Computed values

Compound & Symmetry & Case & Functional & Remark & Result \\
\hline
24R-silicon carbide & - & +2.4% biaxial strain parallel to (10$\bar{1}$0), zero out-of-plane strain & PET-MAD-S 1.6 (machine-learned potential) & - & energy relative to the unstrained cell 18.78 meV/atom; mean in-plane stress, positive in tension 11.67 GPa \\
MgNa$_{2}$SnSe$_{4}$ & C2/m, #12 & - & PET-OMAD-S (machine-learned potential) & without LO-TO splitting & top optical phonon 265 cm⁻¹ \\
Pb2ZrRuO6 & P4/mmm & - & GGA-PBE & - & density of states at the Fermi level 0.321 states/eV per atom; spin polarisation near the Fermi level -59.70 % \\
ZrWMo$_{2}$Se$_{2}$Te$_{6}$ & Pm, #6 & 8 GPa & DFT-LDA & - & density of states within about 0.4 eV of the Fermi level 0.419 states/eV per atom \\